| Compound | Symmetry | Method | Formation energy per atom [eV atom⁻¹] |
|---|---|---|---|
| InSn | #67 | PBE | 0.03 |
| TiTaN2 | I41/amd | PET-OMAD-S (machine-learned potential) | -1.56 |
| O6PbSrZr2 | #121 | PBE | -2.88 |
| NbTa5 | #25 | PET-OMAD-S (machine-learned potential) | 0.23 |